Calculated properties

Formula & Space group & Theory & Result \\
\hline
AlTi₂C & R3m, No. 160 & r²SCAN & density of electronic states g(E) within roughly 0.2 eV on either side of the Fermi level 0.332 states/eV per atom; average electron speed at the Fermi level 4.357 10⁵ m/s; direction-averaged ωp 3.577 eV; basal-plane Drude plasma energy ħω_p 4.272 eV; free-carrier plasma energy in the c direction 1.367 eV; orientation-averaged ρλ product 19.36 10⁻¹⁶ Ω m² \\
AlMoPt6 & P4/mmm & SOGGA & density of electronic states g(E) within roughly 0.2 eV on either side of the Fermi level 0.780 states/eV per atom \\